| compound | case | theory | remark | total electron-impact ionization cross section at 10 eV [Å²] | total electron-impact ionization cross section at 12 eV [Å²] | total electron-impact ionization cross section at 15 eV [Å²] | total electron-impact ionization cross section at 20 eV [Å²] | total electron-impact ionization cross section at 30 eV [Å²] | total electron-impact ionization cross section at 50 eV [Å²] |
|---|---|---|---|---|---|---|---|---|---|
| gaseous InBr2 | name: indium dibromide | binary-encounter-Bethe (BEB) theory on Hartree-Fock orbitals with an ωB97M-V threshold | not checked against measurements | 0.154 | 0.685 | 2.82 | 5.89 | 9.20 | 11.6 |
| gaseous SiMe3(NHSiMe3) | name: hexamethyldisilazane (HMDS) | binary-encounter-Bethe (BEB) theory on Hartree-Fock orbitals with an ωB97M-V threshold | not checked against measurements | 0.205 | 0.665 | 2.57 | 8.67 | 17.3 | 24.3 |
| gaseous HfO2 | name: hafnium dioxide | binary-encounter-Bethe (BEB) theory on Hartree-Fock orbitals with an ωB97M-V threshold | not checked against measurements; Hartree-Fock's electronic state may differ from DFT's | 0.0847 | 0.460 | 1.70 | 3.51 | 5.68 | 7.50 |
| gaseous RuCl3Br | name: bromotrichlororuthenium | binary-encounter-Bethe (BEB) theory on Hartree-Fock orbitals with an ωB97M-V threshold | not checked against measurements; Hartree-Fock's electronic state may differ from DFT's; a ground state's spin is unsure | 0.0784 | 0.646 | 2.25 | 6.29 | 11.7 | 16.0 |
| gaseous WH4 | name: tungsten tetrahydride | binary-encounter-Bethe (BEB) theory on Hartree-Fock orbitals with an ωB97M-V threshold | not checked against measurements; Hartree-Fock's electronic state may differ from DFT's | 0.147 | 0.429 | 1.54 | 3.57 | 5.87 | 7.24 |
| gaseous Ru(C2H4)(CO)2 | name: dicarbonyl(ethylene)ruthenium | binary-encounter-Bethe (BEB) theory on Hartree-Fock orbitals with an ωB97M-V threshold | not checked against measurements; Hartree-Fock's electronic state may differ from DFT's | 0.412 | 1.21 | 2.69 | 5.50 | 10.3 | 14.6 |
| gaseous PtS | name: platinum monosulfide | binary-encounter-Bethe (BEB) theory on Hartree-Fock orbitals with an ωB97M-V threshold | not checked against measurements; Hartree-Fock's electronic state may differ from DFT's | 0.158 | 0.909 | 2.44 | 4.78 | 7.60 | 9.65 |
| gaseous PtMe3(OH) | name: hydroxotrimethylplatinum | binary-encounter-Bethe (BEB) theory on Hartree-Fock orbitals with an ωB97M-V threshold | not checked against measurements; Hartree-Fock's electronic state may differ from DFT's | 0.149 | 0.468 | 1.78 | 5.30 | 10.6 | 15.2 |
| gaseous SeH(SiMe3) | name: hydrido(trimethylsilyl)selenium | binary-encounter-Bethe (BEB) theory on Hartree-Fock orbitals with an ωB97M-V threshold | not checked against measurements | 0.327 | 1.01 | 2.74 | 6.75 | 12.1 | 16.0 |
| gaseous dmae | name: 2-dimethylaminoethoxyl radical | binary-encounter-Bethe (BEB) theory on Hartree-Fock orbitals with an ωB97M-V threshold | not checked against measurements | 0.174 | 0.467 | 1.24 | 3.80 | 8.25 | 12.4 |
| gaseous SbCl2I | name: dichloroiodoantimony | binary-encounter-Bethe (BEB) theory on Hartree-Fock orbitals with an ωB97M-V threshold | not checked against measurements | 0.0505 | 0.874 | 3.11 | 7.08 | 11.8 | 14.9 |
| gaseous CuCl(PH3) | name: chloro(phosphine)copper | binary-encounter-Bethe (BEB) theory on Hartree-Fock orbitals with an ωB97M-V threshold | not checked against measurements; Hartree-Fock's electronic state may differ from DFT's | 0.180 | 0.860 | 2.02 | 4.11 | 7.07 | 9.70 |